Calculated properties

According to GGA-PBEsol, SrNiSi [P4/nmm] (+1% biaxial strain in the (001) plane) (remark: without LO-TO splitting) has a highest Γ-point phonon frequency of 354 1/cm.
According to GGA-PBEsol, tetragonal Cs2BaH4 [I4/mmm] (remark: without LO-TO splitting) has a highest Γ-point phonon frequency of 1034 1/cm.
At the r²SCAN level, orthorhombic Sc2AlN3 [Immm] (remark: without LO-TO splitting) shows a highest Γ-point phonon frequency of 639 1/cm.
At the HISS level, Pb2TiNbO6 [P4/mmm] (-1% biaxial strain in the (001) plane) (remark: without LO-TO splitting) shows a highest Γ-point phonon frequency of 611 1/cm.
According to HSE, Cr2In [I4/mmm] (remark: without LO-TO splitting) has a highest Γ-point phonon frequency of 393 1/cm.
At the MACE-MPA-0 (machine-learned potential) level, rhombohedral Ba2CdCu [R3m] (at the lattice parameters of Ba2AgCu) (remark: without LO-TO splitting) shows a highest Γ-point phonon frequency of 126 1/cm.
According to MACE-MPA-0 (machine-learned potential), monoclinic Ag3SbS2Te2 [C2] (remark: without LO-TO splitting) has a highest Γ-point phonon frequency of 276 1/cm.
At the MACE-MPA-0 (machine-learned potential) level, KNa2BiBr6 [R3] (+1.6% biaxial strain in the (0001) plane) (remark: without LO-TO splitting) shows a highest Γ-point phonon frequency of 154 1/cm.